Computed values

The (010) surface of Ba<sub>2</sub>Si (Pnma) (10.5 Å thin film) was studied in WC, where its valence band maximum below the vacuum level equals 0.98 eV.

Within HSE06+D3, a sheet of Ca<sub>2</sub>CdI<sub>6</sub> (P-31m) (N = 4 layers) (remark: doubtful: the cell may not be fully relaxed) is found to have a valence band maximum below the vacuum level of 7.21 eV.

Within sX-LDA, the (11-20) surface of AlAsCaO (P6<sub>3</sub>mc) (9.7 Å thin film) is found to have a valence band maximum below the vacuum level of 5.06 eV.

Within PBEsol, the (110) surface of ordered HgSe<sub>0.5</sub>Te<sub>0.5</sub> (I-42d) (6.7 Å thin film) is found to have a valence band maximum below the vacuum level of 5.09 eV.

Within r2SCAN+rVV10, a sheet of Cl<sub>3</sub>Co (R-3) (N = 3 layers) is found to have a valence band maximum below the vacuum level of 7.14 eV.

Within r2SCAN+SOC, the (11-20) surface of KSbSr (P6<sub>3</sub>/mmc) (11.5 Å thin film) is found to have a valence band maximum below the vacuum level of 2.85 eV.

A sheet of CN<sub>2</sub>Pb (Pnma) (N = 2 layers) was studied in HSE12s, where its valence band maximum below the vacuum level equals 5.05 eV.

Within OFR2, a sheet of MgO<sub>4</sub>W (C2/c) (N = 2 layers) is found to have a valence band maximum below the vacuum level of 8.17 eV.

Within r2SCAN, the (11-20) surface of ordered In<sub>0.6</sub>Ga<sub>0.4</sub>As<sub>0.8</sub>Sb<sub>0.2</sub> (R3m) (8.5 Å thin film) is found to have a valence band maximum below the vacuum level of 5.10 eV.

Within MVS, a sheet of Ga<sub>2</sub>Mg<sub>2</sub>S<sub>2</sub>Se<sub>3</sub> is found to have a valence band maximum below the vacuum level of 5.33 eV.

Within r2SCAN, the (100) surface of Al<sub>3</sub>P<sub>2</sub>Sb (Imm2) (12.1 Å thin film) is found to have a valence band maximum below the vacuum level of 5.64 eV.

Within rev-vdW-DF2, a sheet of SSeW (Pmma) (N = 4 layers) is found to have a valence band maximum below the vacuum level of 5.07 eV.

The (010) surface of MgHg2SSe2 (Cmc21) (3.6 Å film) was studied in PBEsol, where its valence band maximum below the vacuum level equals 5.56 eV.

As measured, OZn (P63mc) has an ionisation energy of 7.82 eV (photothreshold). Within HSE06, the (11-20) surface of OZn (R3m) (8.1 Å thin film) is found to have a valence band maximum below the vacuum level of 6.85 eV.

The (010) surface of MnCoB2 (Pmc21) (4.0 Å film) was studied in HSE06, where its valence band maximum below the vacuum level equals 4.63 eV.

The (100) surface of Sn5SSe4 (C2/m) (12.1 Å film) was studied in HSE06 (remark: doubtful: the cells may differ in a second way, such as a distortion that only some of them made, so their differences needn't come from the stated change), where its valence band maximum below the vacuum level equals 5.06 eV.